First-principles data

## a bilayer of boron phosphide on WSSe (S-W-Se from the bottom) midway between AbA Bc and AbA Ca stacking, sites lettered from the bottom, anions in capitals, strained to a common lattice
DFT-LDA results
remark: not checked against measurements
energy difference from the AbA Bc stacking: 34.93 meV per unit cell
interlayer separation measured between the facing planes of atoms: 3.493 angstrom
electrostatic potential of the top vacuum region relative to the bottom one: 788.4 mV